single He atom inserted into amorphous MoN, in one cell, at the most stable site, with nearby atoms N 2.21, N 2.28, N 2.30, N 2.36, N 2.41, N 2.46, Mo 2.60, Mo 2.65, Mo 2.74, Mo 2.79, Mo 2.82, Mo 2.85, Mo 3.04 Å away by r2SCAN meta-GGA (remark: a learned potential made the glass) => vibrational frequency of He in the fixed host (lowest of three modes) 388 cm⁻¹, vibrational frequency of He in the fixed host (middle of three modes) 497 cm⁻¹, vibrational frequency of He in the fixed host (highest of three modes) 581 cm⁻¹
an extra He atom in amorphous Ti35Si22N43, in one cell, at the highest saddle of the easiest endless path, with nearby atoms Si 1.95, N 1.97, N 1.99, Si 2.09, N 2.25, Ti 2.34, Ti 2.93 Å away by r2SCAN meta-GGA (remark: a learned potential made the glass; no mode is imaginary here, as the unstable one also moves the host) => vibrational frequency of He in the fixed host (lowest of three modes) 87 cm⁻¹, vibrational frequency of He in the fixed host (middle of three modes) 574 cm⁻¹, vibrational frequency of He in the fixed host (highest of three modes) 1041 cm⁻¹